Computed values

Crystal, Symmetry, System, Method, Remark, Result
tetragonal Y2PtIn, "P4/mmm, No. 123", "(110) facet, 10.0 Å thick layer", hybrid DFT (HSE06), doubtful: it includes the strain energy of another functional's geometry, surface energy 0.95 J m⁻²
Ir7Ni, Fm-3m, "Pt substituting for Ni, 1 in 4", DFT (r2SCAN), doubtful, total spin moment ms of the cell 8.688 μ_B; maximum atom-resolved spin moment 1.112 μ_B
monoclinic HfTi2Fe3Ir2RhGa3, "Cm, No. 8", -, DFT (r2SCAN), -, theoretical density 11.59 g/cm3; mean NN distance 2.570 Å; lattice constant a 14.09 Å; length of lattice vector b 4.252 Å; unit cell dimension c 6.019 Å; conventional-cell β 115.3 deg
orthorhombic MgHg2Te3, "Imm2, No. 44", "(010) facet, 13.8 Å thick layer", hybrid DFT (HSE06), -, mean NN distance 2.788 Å; height difference between the highest and lowest nuclei in the film 11.88 Å; smallest interatomic separation 2.769 Å
hexagonal YCu3Al2, "P6/mmm, No. 191", "neutral nitrogen interstitial (N_{i}), 36 atoms per supercell", DFT (r2SCAN), -, largest displacement magnitude among host-lattice atoms 0.291 Å
triclinic Cs2MnSnTe4, "P-1, No. 2", "copper at the manganese position (Cu_{Mn}), sublattice concentration 1/4", DFT (PBEsol), -, total spin moment ms of the cell 14.03 μ_B; maximum atom-resolved spin moment 4.174 μ_B
monoclinic Ti6MoCo5, "C2/m, No. 12", "iridium at the cobalt position (Ir_{Co}) (site 2 of 3), sublattice concentration 1/15", DFT (r2SCAN), -, near-EF spin polarization 55.12 %; maximum atom-resolved spin moment 1.366 μ_B
CaMg2Al2N4, Cm, "neutral Ca-on-Mg antisite (4-fold site), 27-atom cell, from the pure elements", DFT (PBEsol), -, formation energy 0.63 eV
trigonal InGa3Al2N6, "P31m, No. 157", -, hybrid DFT (HSE06), -, calculated largest Eg near the Fermi energy 3.393 eV; calculated E_LUMO − E_HOMO 3.393 eV
rhombohedral BaSrNCl, "R3m, No. 160", -, DFT (r2SCAN), -, lattice constant a 3.979 Å; unit cell dimension c 22.12 Å
tetragonal BaAg4Sb2, "P4_2/mnm, No. 136", "(100) facet, 8.5 Å thick layer", hybrid DFT (HSE06), -, calculated E_gap 0.00 eV
tetragonal Tl5Te2Br, "I4/mcm, No. 140", "neutral missing bromine atom (v_{Br}), 32-atom simulation cell, with respect to the elemental phases", MACE-MPA-0 (machine-learned potential), -, formation energy 2.01 eV